| crystal | space group | theory | remark | E_form [eV per atom] |
|---|---|---|---|---|
| ordered CrSe1.5S0.5 | Cm, monoclinic | rVV10 | doubtful | -0.48 |
| rubidium lithium zirconium fluoride RbLiZrF6 | P312, trigonal | r2SCAN+rVV10 | - | -3.68 |
| praseodymium gold silicide PrAuSi | P63mc, hexagonal | r²SCAN | - | -0.98 |
| Cs3RbMg4Bi4 | I4mm | LDA | doubtful: it includes the strain energy of another functional's geometry | -0.55 |
| cesium niobium sulfide CsNbS3 | Amm2, orthorhombic | HSE | doubtful: it includes the strain energy of another functional's geometry | -1.12 |
| LaCd2 | Fd-3m | GGA-PBEsol | - | -0.35 |
| ZnTlAlSeTe3 | P1, triclinic | SevenNet-l3i5 (machine-learned potential) | - | -0.41 |
| BaZrP2O8 | P-3m1, trigonal | HSE | - | -2.98 |
| cesium thallium potassium iodide CsTlK2I4 | P2/m, monoclinic | GGA-PBEsol | - | -1.41 |
| In2Al2N3Sb | Cm, monoclinic | r²SCAN | - | -0.37 |
| vanadium iron aluminum germanide VFe4AlGe2 | R-3m, rhombohedral | LDA | doubtful: it includes the strain energy of another functional's geometry | -0.45 |
| intermetallic VNb2 | Cmmm, orthorhombic | HSE | - | 0.06 |